TlCu2Te2 (space group I4/mmm) by DFT-r2SCAN → density 7.79 g/cm³, energy above competing phases -29 meV/atom, cohesive energy 3.08 eV/atom, states at Fermi level 0.33 per eV per atom
KOH·2H2O (space group P4mm) by r²SCAN+rVV10 → density 1.96 g/cm³, cohesive energy 3.61 eV/atom
cubic PbVO3 by DFT-r2SCAN → density 8.75 g/cm³, energy above competing phases 69 meV/atom, cohesive energy 5.29 eV/atom, states at Fermi level 0.30 per eV per atom
Mg5Ag (space group Pmmn) by DFT-r2SCAN → density 3.08 g/cm³, energy above competing phases 30 meV/atom, cohesive energy 1.97 eV/atom, states at Fermi level 0.28 per eV per atom
intermetallic Zr6PbBi (space group F4132) by DFT-r2SCAN → density 8.70 g/cm³, energy above competing phases 34 meV/atom, cohesive energy 5.16 eV/atom, states at Fermi level 1.10 per eV per atom
SiO(OH)F (space group P212121) by r²SCAN+rVV10 → density 2.39 g/cm³, energy above competing phases 36 meV/atom, cohesive energy 5.28 eV/atom
intermetallic KTl (space group P63/mmc) by DFT-r2SCAN → density 5.17 g/cm³, energy above competing phases 35 meV/atom, cohesive energy 1.62 eV/atom, states at Fermi level 0.15 per eV per atom
NbSbO (space group P4/nmm) by DFT-r2SCAN → density 6.71 g/cm³, energy above competing phases 324 meV/atom, cohesive energy 5.17 eV/atom, states at Fermi level 0.44 per eV per atom
scandium iron silicide (ScFe2Si2) (space group I4/mmm), ISPIN = 1 by DFT-r2SCAN → density 5.15 g/cm³, cohesive energy 4.96 eV/atom, states at Fermi level 0.846 per eV per atom
intermetallic CeOsGa (space group P4/nmm), ISPIN = 1 by DFT-r2SCAN → density 10.89 g/cm³, cohesive energy 5.40 eV/atom, states at Fermi level 0.756 per eV per atom
defect chalcopyrite zinc gallium selenide by DFT-PBE → density 4.93 g/cm³, energy above competing phases -24 meV/atom, cohesive energy 3.05 eV/atom [experiment: density 5.1 g/cm³]
Li7N2F (space group R-3m) by DFT-r2SCAN → density 1.86 g/cm³, energy above competing phases 73 meV/atom, cohesive energy 3.07 eV/atom
Lu3Al5C6 (space group P3m1) by r²SCAN+D3 → density 6.95 g/cm³, energy above competing phases 21 meV/atom, states at Fermi level 0.024 per eV per atom
magnesium dimolybdate (space group R-3) by DFT-r2SCAN → density 2.87 g/cm³, energy above competing phases 15 meV/atom, cohesive energy 5.59 eV/atom
antimony selenoiodide (space group Pnma) by DFT-PBE → density 5.00 g/cm³, energy above competing phases 8 meV/atom, cohesive energy 2.53 eV/atom [experiment: density 5.8 g/cm³ (single crystal)]
LaNiAs (space group P63/mmc) by DFT-PBE → density 7.27 g/cm³, energy above competing phases -28 meV/atom, cohesive energy 5.06 eV/atom, states at Fermi level 0.34 per eV per atom